Formula, Symmetry, Functional, Remark, Magnetic moment [μB/atom]
CuMnO3, Im-3, r2SCAN, the magnetic order is undecided, 0.44
NaPdGe, P2₁3, r2SCAN, -, 0.00
Ca₃CuOsO₆, R3̄c, r2SCAN, -, 0.00
BaSe, P63/mmc, r2SCAN+rVV10, -, 0.00
Er₂CuCl₇, C2, vdW-DF3-opt2, 4f moments left out, 0.00
LaNiSb, P6₃/mmc, r2SCAN, -, 0.00
NbVCl6, R-3, r2SCAN+U, -, 0.00
gamma-magnesium hydride, Pbcn, r2SCAN, -, 0.00
NaH₂SeI, Pmma, r2SCAN+rVV10, -, 0.00
Sr₂Mn₃As₂O₂, I4/mmm, r2SCAN, -, 0.00
BaRuRhSb₂, P4/nmm, r2SCAN, -, 0.07
Sr₂Cr(BO₃)₂, C2/m, r2SCAN+rVV10, the magnetic order is undecided, 0.36
Tl₄HgSe₃, Ibam, r2SCAN+rVV10, -, 0.00
Mn₅CuAu₃, C2, r2SCAN, -, 0.00
ZrCdZn, P63/mmc, PBEsol, -, 0.00
Na2ZnF4, Fd-3m, r2SCAN, -, 0.00
(Br₂)(NH₃)₂, R3̄m, vdW-DF2, -, 0.00
CsFe(CO₃)₂, P3̄, r2SCAN, -, 0.00
NaCaBi, F4̄3m, HSEsol, -, 0.00
KMg₄Bi₃, Cmcm, PBE, -, 0.00
CsTiF₄, Cmmm, r2SCAN, the magnetic order is undecided, 0.00
Rh₃B, Pnma, r2SCAN, -, 0.00
ThAl₄C₄, I4/m, LDA, -, 0.00
LiMn₂SnS₆, P3̄1m, r2SCAN, -, 0.70
MnNiP, Pnma, r2SCAN, -, 0.00
cubic double perovskite Cs₂NaBiF₆, -, PBE0, -, 0.00
SrCuScSe₃, Cmcm, r2SCAN, -, 0.00
RbMo2Br7, C2, r2SCAN+rVV10, -, 0.60
CsBaF₃, Cmcm, r2SCAN, -, 0.00
RbMnN, P4/nmm, r2SCAN+rVV10, -, 0.00
potassium hexafluoromanganate (K₂MnF₆), Fm3̄m, r2SCAN, -, 0.00
Li₂YGa, Pmma, PBE, -, 0.00